Calculated properties

Q: What does r2SCAN+SOC give for positive charge carriers (holes) in Cu2SiSe3 [Cc, no. 9] (remark: The undoped crystal's own electrons and holes change the coefficient by 10 μV/K or more up to 10¹⁸ per cm³ at 600 K and up to 10¹⁹ at 900 K, and the second set's often at heavier doping and lower temperature too. Those values, of which some even have their sign reversed, hang on the gap, and on giving electrons and holes the same relaxation time. r2SCAN usually makes a gap too narrow. HSE06 gives these bands a gap of 1.37 eV)?
A: The Seebeck coefficient S at T = 600 K and doping concentration 1e+18 cm⁻³ is 655 μV/K, the Seebeck coefficient S at T = 600 K and doping concentration 1e+19 cm⁻³ is 470 μV/K, the Seebeck coefficient S at T = 600 K and doping concentration 1e+20 cm⁻³ is 279 μV/K and the Seebeck coefficient S at T = 600 K and doping concentration 1e+21 cm⁻³ is 118 μV/K.

Q: What does r2SCAN+SOC give for mobile electrons in Ca2AsPO7 [Cm, no. 8]?
A: The Seebeck coefficient S at room temperature and doping concentration 1e+18 cm⁻³ is -423 μV/K, the Seebeck coefficient S at room temperature and doping concentration 1e+19 cm⁻³ is -231 μV/K and the Seebeck coefficient S at room temperature and doping concentration 1e+20 cm⁻³ is -79 μV/K.